Q: What does ωB97M-V/C-PCM//B3LYP-D4 give for the Ge wet-etch step modeled by Ge-Ge cleavage of the GeHF2-GeH3 cluster with F⁻(aq) (3 additional explicit H₂O, etchant at 1 mol L⁻¹, associative reaction path) (remark: this method missed its lab check; B3LYP-D4 and ωB97M-V disagree, so the saddle may be misplaced; ωB97M-V's barriers for Ge and SiGe are far above those from measured etch rates)?
A: The activation free energy at 25 °C (largest rise from the reactants or any earlier minimum) is 112.0 kJ mol⁻¹ and the log10 of the pseudo-first-order Eyring rate constant per bond in s⁻¹ at 25 °C and 1 mol/L etchant is -6.8.

Q: What does r2SCAN+rVV10 give for (Sc, Ta) co-doped monoclinic ZrO2 (P21/c) with 12.5% Sc and 12.5% Ta on the cation sites (stress-free, Zr24Sc4Ta4O64 SQS supercell, one configuration) (remark: not checked against measurements)?
A: The tr(ε∞)/3 is 4.94.

Q: What does HISS give for a vacancy of O next to interstitial H in bixbyite In2O3 in Ia-3 (net spin 1 μB at charge +2 and 0 μB at charge +1, in a metastable form at charge +1) (remark: one charge is never the lowest (negative U); the pair isn't bound at some charges; such values missed their lab check)?
A: The reorganisation energy λ for q = +2, starting at the q = +1 equilibrium geometry is 0.80 eV, the HR factor, q = +2, starting at the q = +1 geometry is 35, the effective vibrational energy ħΩ of the charge +2 state along the +2/+1 configuration coordinate is 18 meV and the effective vibrational energy ħΩ of the charge +1 state along the +2/+1 configuration coordinate is 18 meV.

Q: What does RPBE//rev-vdW-DF2 give for Hf(NH2)(HI)I2(a) → Hf(NH2)I2(a) + HI(a), HfN(100), Hf/N termination (remark: the program warned about an electronic state; freeing the products takes more than this barrier; a reactant or product has no intact minimum)?
A: The activation energy from the adsorbed reactant is 0.23 eV.

Task: estimate the RPBE + defect scattering theory result for O substituting for Re in an off-center position in Re2Al in I4/mmm (remark: not checked against measurements).
Answer: orientationally averaged specific residual resistivity (dilute limit) 33.3 μΩ cm per at.%

Task: estimate the rev-vdW-DF2 result for cyclo[CCHCHCHCH] adsorbed on Rh(111) precovered with 4.0 CO per nm² (surface cell area 1.01 nm²) (remark: this method missed its lab check on clean surfaces).
Answer: formation energy relative to CH4(g) and H2(g) 4.64 eV and adsorption energy difference from the bare surface (positive if weaker) -0.16 eV

Q: What does r2SCAN-D4//ωB97X-D3(BJ) give for the gas-phase dissociative ionization e⁻ + GaMe(NiPr2) → GaMe + NiPr2⁺ (rearranged) + 2 e⁻ (remark: not checked against measurements)?
A: The 0 K thermochemical threshold energy is 6.76 eV.

Q: What does r2SCAN+rVV10 give for AlEt3 adsorbed on bare RuAl(110) (intact molecule, surface coverage 1.00 nm^-2) (remark: this method missed its lab check; counts from the monomer, though the vapour can be largely dimers)?
A: The Ead (negative values indicate attraction to the surface) is -2.75 eV.